{"compound": "MoO(PO4)", "space_group": "P4/n", "method": "r2SCAN+U", "modulus of elasticity in shear [GPa]": 47, "Young modulus [GPa]": 109}
{"compound": "elemental mercury", "space_group": "No. 194", "method": "DFT-PBE", "net magnetic moment μ [Bohr magnetons per atom]": 0.0}